DFT results

WRu5Si4 (No. 123) was studied in BEEF-vdW (remark: doubtful), where its density of states within about 0.2 eV of the Fermi energy equals 0.271 states/eV per atom. Within r²SCAN, VCr3B2 (No. 42) is found to have a mean V–neighbor distance (15 nearest neighbors) of 2.539 Å.